gaseous GeBr2I, name: dibromoiodogermyl radical; ωB97M-V//ωB97X-D3(BJ); Br 4p AO contribution to the excess-electron MO (optimized anion): 31 %; I 5p AO contribution to the excess-electron MO (optimized anion): 28 %; Ge 4s AO contribution to the excess-electron MO (optimized anion): 20 %; Ge 4p AO contribution to the excess-electron MO (optimized anion): 20 %; r_rms (added-electron orbital, anion at its optimized geometry): 2.4 Å
gaseous GeBr3I, name: tribromoiodogermane; ωB97M-V//ωB97X-D3(BJ); Br 4p AO contribution to the excess-electron MO (optimized anion): 35 %; Ge 4s AO contribution to the excess-electron MO (optimized anion): 29 %; I 5p AO contribution to the excess-electron MO (optimized anion): 28 %; Ge 4p AO contribution to the excess-electron MO (optimized anion): 4 %; r_rms (added-electron orbital, anion at its optimized geometry): 2.7 Å
gaseous CFBr2, name: dibromofluoromethyl radical; ωB97M-V//ωB97X-D3(BJ); Br 4p AO contribution to the excess-electron MO (optimized anion): 39 %; C 2p AO contribution to the excess-electron MO (optimized anion): 31 %; C 2s AO contribution to the excess-electron MO (optimized anion): 21 %; F 2p AO contribution to the excess-electron MO (optimized anion): 7 %; r_rms (added-electron orbital, anion at its optimized geometry): 1.9 Å
gaseous SO2Br, name: bromodioxosulfur; ωB97M-V//ωB97X-D3(BJ); Br 4p AO contribution to the excess-electron MO (optimized anion): 67 %; O 2p AO contribution to the excess-electron MO (optimized anion): 18 %; S 3p AO contribution to the excess-electron MO (optimized anion): 8 %; S 3s AO contribution to the excess-electron MO (optimized anion): 5 %; r_rms (added-electron orbital, anion at its optimized geometry): 1.9 Å
gaseous C2F5Br, name: bromopentafluoroethane; ωB97M-V//ωB97X-D3(BJ); Br 4p AO contribution to the excess-electron MO (optimized anion): 62 %; C 2p AO contribution to the excess-electron MO (optimized anion): 19 %; C 2s AO contribution to the excess-electron MO (optimized anion): 7 %; F 2p AO contribution to the excess-electron MO (optimized anion): 7 %; fraction of the relaxed anion's excess-electron orbital outside the occupied free-atom shells: 4 %; r_rms (added-electron orbital, anion at its optimized geometry): 1.9 Å
gaseous SiClBr3, name: tribromochlorosilane; ωB97M-V//ωB97X-D3(BJ); Br 4p AO contribution to the excess-electron MO (optimized anion): 45 %; Si 3s AO contribution to the excess-electron MO (optimized anion): 30 %; Si 3p AO contribution to the excess-electron MO (optimized anion): 16 %; r_rms (added-electron orbital, anion at its optimized geometry): 2.4 Å
gaseous BFBr, name: bromofluoroboron; ωB97M-V//ωB97X-D3(BJ); Br 4p AO contribution to the excess-electron MO (optimized anion): 42 %; B 2s AO contribution to the excess-electron MO (optimized anion): 33 %; B 2p AO contribution to the excess-electron MO (optimized anion): 17 %; fraction of the relaxed anion's excess-electron orbital outside the occupied free-atom shells: 5 %; r_rms (added-electron orbital, anion at its optimized geometry): 2.0 Å
gaseous GeClBr3, name: tribromochlorogermane; ωB97M-V//ωB97X-D3(BJ); Br 4p AO contribution to the excess-electron MO (optimized anion): 54 %; Ge 4s AO contribution to the excess-electron MO (optimized anion): 30 %; Ge 4p AO contribution to the excess-electron MO (optimized anion): 7 %; Cl 3p AO contribution to the excess-electron MO (optimized anion): 6 %; r_rms (added-electron orbital, anion at its optimized geometry): 2.5 Å
gaseous SnMeBr3, name: tribromo(methyl)tin; ωB97M-V//ωB97X-D3(BJ); Br 4p AO contribution to the excess-electron MO (optimized anion): 45 %; Sn 5s AO contribution to the excess-electron MO (optimized anion): 29 %; Sn 5p AO contribution to the excess-electron MO (optimized anion): 17 %; r_rms (added-electron orbital, anion at its optimized geometry): 2.5 Å
gaseous Si2Br6, name: hexabromodisilane; ωB97M-V//ωB97X-D3(BJ); Br 4p AO contribution to the excess-electron MO (optimized anion): 35 %; Si 3s AO contribution to the excess-electron MO (optimized anion): 31 %; Si 3p AO contribution to the excess-electron MO (optimized anion): 26 %; fraction of the relaxed anion's excess-electron orbital outside the occupied free-atom shells: 6 %; r_rms (added-electron orbital, anion at its optimized geometry): 2.6 Å
gaseous CFCl2Br, name: bromodichlorofluoromethane; ωB97M-V//ωB97X-D3(BJ); Br 4p AO contribution to the excess-electron MO (optimized anion): 51 %; C 2p AO contribution to the excess-electron MO (optimized anion): 18 %; C 2s AO contribution to the excess-electron MO (optimized anion): 12 %; Cl 3p AO contribution to the excess-electron MO (optimized anion): 11 %; fraction of the relaxed anion's excess-electron orbital outside the occupied free-atom shells: 4 %; r_rms (added-electron orbital, anion at its optimized geometry): 2.0 Å
gaseous CF2Br2, name: dibromodifluoromethane; ωB97M-V//ωB97X-D3(BJ); Br 4p AO contribution to the excess-electron MO (optimized anion): 53 %; C 2s AO contribution to the excess-electron MO (optimized anion): 19 %; C 2p AO contribution to the excess-electron MO (optimized anion): 17 %; F 2p AO contribution to the excess-electron MO (optimized anion): 6 %; fraction of the relaxed anion's excess-electron orbital outside the occupied free-atom shells: 4 %; r_rms (added-electron orbital, anion at its optimized geometry): 2.1 Å